Computed values

MgTi2O5(001) deposited on Ga2Te5(100) by r²SCAN+rVV10 => ideal work of separation 0.26 J/m2, minimum distance across the interface d_min 2.96 angstrom, dipole-induced potential shift at the interface -0.06 eV
ZrSiO4(100) deposited on GaSb(110) by r²SCAN+rVV10 => ideal work of separation 0.78 J/m2, minimum distance across the interface d_min 2.00 angstrom, dipole-induced potential shift at the interface -0.20 eV
P31c Si3N4(10-10) on R-3m Ba3As2O8(01-12) by r²SCAN+rVV10 => ideal work of separation 2.06 J/m2, minimum distance across the interface d_min 1.66 angstrom, dipole-induced potential shift at the interface 1.77 eV
MgAu(100) deposited on BaAg5(11-21) by r²SCAN+rVV10 => ideal work of separation 2.03 J/m2, minimum distance across the interface d_min 2.71 angstrom, work function difference (MgAu minus BaAg5) 1.48 eV